compound	symmetry	method	density of states within about 0.2 eV of the Fermi level [states/eV per atom]	mean Fermi velocity [10⁵ m/s]	spin polarisation near the Fermi level [%]	largest spin moment on one atom [μB]
Co$_2$InNi	Cmmm	DFT-PBE	1.508	1.923	-74.69	1.201